Simulation summary

DFT-r2SCAN gives CuIr₂O₅ in P2/m (treated as non-magnetic) a density of 9.99 g/cm³, a cohesive energy of 4.89 eV/atom and a states at Fermi level of 0.514 per eV per atom.
DFT-r2SCAN gives MoCo₃Ni₃ in P2₁/m a density of 9.49 g/cm³, an energy above competing phases of 61 meV/atom, a cohesive energy of 4.80 eV/atom and a states at Fermi level of 0.71 per eV per atom.